Simulation summary

| compound | symmetry | system | functional | remark | result | observed |
|---|---|---|---|---|---|---|
| Mg3TeO6 | #148 | - | GLLB-SC | - | calculated E_g,dir − E_g (GLLB-SC) 0.19 eV | - |
| wolframite WNiO4 | - | - | HSE06 | - | net magnetization 0.0 μB per atom | - |
| Ba12PtAu6 | R-3 | (01-12) surface | r²SCAN | - | work function 2.3 eV | - |
| Cd2Ge2AsP3 | #5 | - | HSE06 | - | calculated lowest direct bandgap 1.35 eV; calculated band gap including spin-orbit coupling 1.33 eV | - |
| HfMg6S8 | #225 | (110) facet | r²SCAN | - | surface energy 0.9 J/m² | - |
| CaGeF6 | #148 | Na substitutional on Ca (Na(Ca)) | the study of a defect (r2SCAN+rVV10, against HSE06's band edges, with one trapped carrier's self-interaction removed) | - | defect formation energy for a midgap Fermi level, minimized over the allowed atomic chemical potentials -0.70 eV | - |
| PbZr4S8 | R-3m | (0001) surface | r2SCAN+rVV10 | - | work function 3.6 eV | - |
| Ni2Fe7 | #164 | (12-33) facet | r²SCAN | - | work function 4.2 eV | - |
| PdHf4C3 | #194 | - | r²SCAN | - | E_f -1.0 eV per atom | - |
| wurtzite CdTe | P63mc | Ge on Te's site | r2SCAN+rVV10, against HSE06's band edges | - | position of the defect's donor level below E_CBM 1.40 eV; acceptor level above the VBM 0.71 eV; depth of the deepest CTL from the closest band edge 0.71 eV | - |
| Zn2Pd3Ba | #191 | - | r2SCAN with the RPA's correction | - | mean formation energy of a set of vacancies (RPA-corrected) 1.30 eV | - |
| Hf3Ge2 | #127 | (221) facet | PBEsol | - | surface energy 2.0 J/m² | - |
| Cu16Hg7RuSi8Te24S8 | Cm | - | r2SCAN+rVV10 | - | E_f -0.2 eV per atom | - |
| Ti2Sn3 | Fmmm | - | r²SCAN | the magnetic order is undecided | net magnetization 0.0 μB per atom | - |
| MgSeO4 | #63 | - | r2SCAN+rVV10 | - | bulk modulus B 72 GPa | - |
| Al4Au4Sr3 | #217 | (321) facet | PBEsol | - | surface energy 0.9 J/m² | - |
| Nd4GeSe3 | #139 | - | r2SCAN+rVV10 | 90% if the elements aren't told apart | percentage of total facet area from the dominant form in the equilibrium morphology 60 % | - |
| α-Pd3Mg | #139 | - | r²SCAN | - | shear modulus G 43 GPa; Young modulus 116 GPa | - |
| InScS3 | #70 | - | r2SCAN+rVV10 | - | ionisation energy of a hydrogen-like donor 31.2 meV; donor Bohr radius 10.4 Å; static permittivity ε_s in the screened Coulomb potential of a point charge 21.0 | - |
| cubic Ta2CaO6 | - | (100) facet, atoms: as cut | r²SCAN | - | ionisation energy I at the semilocal level 6.66 eV; semilocal EA 3.67 eV | - |
| Ag2HgSiSe2S2 | C2 | (100) surface | r²SCAN | - | E_vac − E_VBM 5.1 eV | - |
| half-Heusler SnNiTi | #216 | - | HSE06 | - | calculated lowest direct bandgap 1.60 eV; volumetric mass density 7.35 g/cc; decomposition energy ΔE_d (compound minus competing phases) -113 meV atom⁻¹ | density 7.14 g/cm³ (AgAsMg type, powder, X-ray density) |
| Al2AgLa | #63 | (111) facet | r²SCAN | - | work function 3.8 eV | - |
| Bi4Ge3O12 | #220 | - | r2SCANh | - | calculated lowest direct bandgap 5.00 eV; calculated band gap including spin-orbit coupling 4.50 eV; volumetric mass density 7.09 g/cc; decomposition energy ΔE_d (compound minus competing phases) -29 meV atom⁻¹ | band gap 4.1 eV (eulytite, 298 K, approximate), density 7.13 g/cm³ (undoped) |
| NbTlOI4 | #5 | - | optB86b-vdW | - | volumetric mass density 6.09 g/cc; decomposition energy ΔE_d (compound minus competing phases) -8 meV atom⁻¹ | - |
| Zr5Ge2Te2 | #64 | - | r²SCAN | - | bulk modulus B 107 GPa | - |
| Fe3CdMg4P16O48 | #2 | - | r2SCAN+U | - | E_f -2.5 eV per atom | - |
| VMgLiO4 | #63 | (111) facet | r²SCAN | - | surface energy 0.9 J/m² | - |
| hP12-WB2 | #194 | (10-12) facet | PBEsol | - | surface energy 2.7 J/m² | - |
| Al2Sr3O6 | #15 | (111) facet | r²SCAN | - | surface energy 0.9 J/m² | - |
| Ni3MgO4 | #221 | - | HSE06, on the structure from r2SCAN+U, of the electrons alone, at long wavelengths | - | linear birefringence 0.000; n 2.146 | - |
| Pr2Rh3Si | R-3m | - | r²SCAN | - | adsorption energy E_ads of H at the r2SCAN level -0.96 eV; adsorption energy E_ads of S at the r2SCAN level -3.178 eV; r²SCAN adsorption energy difference ΔE_H* − ΔE_S* 2.22 eV | - |